According to PET-OMat-S (machine-learned potential), Sc6Si2GeSe3 (space group C2/m) has an arithmetic mean of the Voigt and Reuss shear moduli of 42.22 GPa, a Young's modulus (Voigt–Reuss–Hill average) of 106.2 GPa, a maximum phonon frequency at Γ (simulation cell) of 329.7 cm^-1, a formation energy referenced to the R-3m phases of Sc2GeSe and Sc2SiSe of 0.065 meV atom⁻¹, a ν (Hill average) of 0.258 and a longitudinal wave speed cL in a polycrystal of 5.532 km s⁻¹.